{"compound": "pristine rhodium (111) substrate", "system": "surface Rh atom (bonded to 9 Rh, and to P of the adsorbate; 0.2 Å above the adsorbate-free surface's top heavy atom) beside intact adsorbed PH3, at a coverage of 1.01/nm²", "method": "r2SCAN ΔSCF on r2SCAN+rVV10 geometries", "remark": "its lab check passed, but had no case like this; at best metastable, as a reacted form is lower", "Rh 3d5/2 core-level binding energy relative to E_F (calibrated against one experimental peak) [eV]": 307.33, "Rh 3d5/2 chemical shift referenced to the substrate's own Rh 3d5/2 line [eV]": 0.11, "initial-state contribution to the Rh 3d5/2 core-level shift relative to the substrate peak [eV]": -0.23, "Rh 3d5/2 final-state shift vs. the substrate line [eV]": 0.34}